{"formula": "Pu₂Pt", "sg": "Pnma", "case": "(001) face, slab thickness = 9.2 Å", "xc": "HSE06", "remark": "doubtful: it includes the strain energy of another functional's geometry", "surface energy [J/m²]": 0.8}
{"formula": "CsPdBr₃", "sg": "C2/c", "case": "(110) face, slab thickness = 6.3 Å", "xc": "HSE06", "remark": "doubtful: it includes the strain energy of another functional's geometry", "surface energy [J/m²]": 0.1}
{"formula": "Rh₂CoAl", "sg": "P3m1", "case": "(112̄0) face, slab thickness = 4.0 Å", "xc": "PBEsol", "surface energy [J/m²]": 2.4}
{"formula": "Zr₃ZnIn₂", "sg": "P4/mmm", "case": "(110) face, slab thickness = 6.5 Å", "xc": "PBEsol", "surface energy [J/m²]": 1.5}
{"formula": "zinc metastannate (ZnSnO₃)", "sg": "Pnc2", "case": "(010) face, slab thickness = 3.9 Å", "xc": "HSE06", "surface energy [J/m²]": 1.3}
{"formula": "Cd3Zn2S3Te2", "sg": "I-4m2", "case": "(100) surface, 6.3 Å film", "xc": "N12", "remark": "doubtful: it includes the strain energy of another functional's geometry", "surface energy [J/m²]": 0.3}
{"formula": "W₂Cr", "sg": "I4/mmm", "case": "(110) face, slab thickness = 10.8 Å", "xc": "SevenNet-0 (machine-learned potential)", "surface energy [J/m²]": 3.2}
{"formula": "V3W2Mo3", "sg": "Immm", "case": "(010) surface, 4.4 Å film", "xc": "PET-OMAD-S (machine-learned potential)", "surface energy [J/m²]": 2.9}
{"formula": "LiNbOsSn", "sg": "F-43m", "case": "(110) surface, 8.9 Å film", "xc": "vdW-DF3-opt1", "remark": "doubtful: it includes the strain energy of another functional's geometry", "surface energy [J/m²]": 2.1}
{"formula": "MgTi₂Mo", "sg": "P4/mmm", "case": "(110) face, slab thickness = 6.8 Å", "xc": "PET-OMAD-S (machine-learned potential)", "surface energy [J/m²]": 1.7}
{"formula": "HoPdBi", "sg": "F-43m", "case": "(110) surface, 4.7 Å film", "xc": "PET-OMat-S (machine-learned potential)", "surface energy [J/m²]": 0.9}
{"formula": "TiTaPtAl₃", "sg": "Amm2", "case": "(110) face, slab thickness = 8.2 Å", "xc": "PBEsol", "surface energy [J/m²]": 2.2}
{"formula": "La₃ZnIn₂", "sg": "P4/mmm", "case": "(110) face, slab thickness = 10.6 Å", "xc": "PET-OMat-S (machine-learned potential)", "surface energy [J/m²]": 0.6}
{"formula": "La₃Pd₂NiSn₃", "sg": "P6̄2m", "case": "(101̄0) face, slab thickness = 6.6 Å", "xc": "HSE06", "remark": "doubtful: it includes the strain energy of another functional's geometry", "surface energy [J/m²]": 1.1}
{"formula": "RbK₄F₅", "sg": "C2/m", "case": "(110) face, slab thickness = 10.8 Å", "xc": "LDA", "remark": "doubtful: it includes the strain energy of another functional's geometry", "surface energy [J/m²]": 0.6}
{"formula": "Rb₂AuCl", "sg": "R3̄m", "case": "(101̄0) face, slab thickness = 5.4 Å", "xc": "r2SCAN", "surface energy [J/m²]": 0.2}
{"formula": "InGa₄Al", "sg": "C2/m", "case": "(110) face, slab thickness = 11.8 Å", "xc": "HSE06", "remark": "doubtful: it includes the strain energy of another functional's geometry", "surface energy [J/m²]": 0.5}
{"formula": "ScPdAg", "sg": "I4mm", "case": "(100) face, slab thickness = 8.5 Å", "xc": "HSE06", "remark": "doubtful: it includes the strain energy of another functional's geometry", "surface energy [J/m²]": 1.5}
{"formula": "Mg₈Ag₂In", "sg": "Imm2", "case": "(010) face, slab thickness = 7.1 Å", "xc": "r2SCAN", "surface energy [J/m²]": 0.8}
{"formula": "Ba₂Sr₇", "sg": "P3̄m1", "case": "(101̄0) face, slab thickness = 11.6 Å", "xc": "r2SCAN", "surface energy [J/m²]": 0.4}
{"formula": "YAuO", "sg": "P4/nmm", "case": "(100) surface, 9.5 Å film", "xc": "MACE-MPA-0 (machine-learned potential)", "surface energy [J/m²]": 0.9}
{"formula": "CoCu7", "sg": "P21/m", "case": "(010) surface, 3.7 Å film", "xc": "MEAM (force field)", "surface energy [J/m²]": 1.5}
{"formula": "NiAu₆Cu₅", "sg": "Immm", "case": "(001) face, slab thickness = 11.9 Å", "xc": "r2SCAN", "surface energy [J/m²]": 1.3}
{"formula": "CaY₂Se₄", "sg": "Imma", "case": "(110) face, slab thickness = 11.6 Å", "xc": "HSE06", "surface energy [J/m²]": 0.4}